| crystal | space group | case | theory | remark | result |
|---|---|---|---|---|---|
| Sr4Sb2S | I4/mmm | - | DFT (r2SCAN) | - | hole mass (harmonic mean over directions) 0.382 m_e |
| Zn₂CdMgS₄ | I-42m, #121 | biaxial ε∥ = +1.5%, (001) plane | DFT (r2SCAN) | - | hole mass (harmonic mean over directions) 0.597 m_e; energy relative to the unstrained cell 2.007 meV/atom; mean in-plane stress, positive in tension 1.016 GPa |
| PtHfS₃Te | P3m1, #156 | +3% uniaxial deformation along [0001] | rev-vdW-DF2 | doubtful: the gap is so narrow that the bands may be inverted | hole mass (harmonic mean over directions) 2.119 m_e |
| antimony trioxide (Sb₂O₃) | P6₃mc, #186 | - | DFT (PBEsol) | - | hole mass (harmonic mean over directions) 0.877 m_e |
| InMg₂NaSe₄ | Ama2, #40 | - | DFT (r2SCAN) | doubtful | hole mass (harmonic mean over directions) 1.115 m_e |
| ZnNaP | P-6m2, #187 | - | r2SCAN+D3(BJ)+SOC | - | hole mass (harmonic mean over directions) 0.275 m_e |
| LaFCl2 | R3m | +1% uniaxial strain along [1-100] | r2SCAN+D3(BJ) | - | hole mass (harmonic mean over directions) 1.135 m_e; energy relative to the unstrained cell 0.565 meV/atom; uniaxial stress, positive in tension 0.799 GPa |
| Ge₂HfSiO₈ | Pmmm, #47 | - | DFT (LDA) | - | hole mass (harmonic mean over directions) 1.694 m_e |
| cubic potassium tantalate | - | +1% equibiaxial strain in (110), other strain components zero | DFT (PBEsol) | doubtful | hole mass (harmonic mean over directions) 1.476 m_e |
| wadsleyite (Mg2SiO4) | Imma | +1.2% biaxial strain in the (001) plane | DFT (PBEsol) | doubtful | hole mass (harmonic mean over directions) 2.241 m_e |
| cesium orthovanadate (Cs₃VO₄) | Imm2, #44 | - | DFT (PBEsol) | doubtful | hole mass (harmonic mean over directions) 3.989 m_e |
| Hf₇Pb₂O₁₆ | R-3, #148 | - | DFT (r2SCAN) | doubtful | hole mass (harmonic mean over directions) 1.057 m_e |
| orthorhombic zinc silicon nitride | Pna2₁, #33 | +4.5% [001]/[100] shear strain | MS-B86bl | - | hole mass (harmonic mean over directions) 1.181 m_e |
| C₂N₂Se₃ | Pnma, #62 | - | r2SCAN+D3(BJ) | - | hole mass (harmonic mean over directions) 1.300 m_e |
| AlGaInS₃ | Cm, #8 | - | rev-vdW-DF2 | - | hole mass (harmonic mean over directions) 0.966 m_e |
| GeSn₂S₄Se₂ | C2/m, #12 | - | r2SCAN+D3(BJ) | - | hole mass (harmonic mean over directions) 1.582 m_e |
| ZnMg₄SeTe₄ | Cm, #8 | biaxial ε∥ = +0.75%, (001) plane | PBEsol+D4 | doubtful | hole mass (harmonic mean over directions) 0.402 m_e |
| Cu₈SiGe₃S₁₂ | P1, #1 | - | DFT (PBEsol) | - | hole mass (harmonic mean over directions) 0.358 m_e |
| Y3GaO6 | Cmc21 | - | DFT (PBEsol) | doubtful | hole mass (harmonic mean over directions) 1.832 m_e |
| Na₂KAsO₄ | I-42m, #121 | - | hybrid DFT (HSE06) | doubtful | hole mass (harmonic mean over directions) 4.670 m_e |
| silicon tetrabromide (SiBr₄) | I-43m, #217 | - | DFT (LDA) | - | hole mass (harmonic mean over directions) 1.997 m_e |
| PtNiSr₂O₆ | P-3m1, #164 | - | WC | - | hole mass (harmonic mean over directions) 2.562 m_e |
| GaAlBSb3 | Cm | - | DFT (r2SCAN) | doubtful: the gap is so narrow that the bands may be inverted | hole mass (harmonic mean over directions) 0.122 m_e |
| Sc₂BaS₄O₁₂ | P-1, #2 | - | DFT (PBEsol) | - | hole mass (harmonic mean over directions) 1.589 m_e |